Calculations on Pb3TaF11 (Fmmm, orthorhombic) with r2SCAN+rVV10 yield a formation energy from the elements of -3.00 eV atom⁻¹.

With HSE06, we obtain for RbGa2Al5O2N6 (Cmc21) a calculated direct gap Eg^dir of 4.06 eV.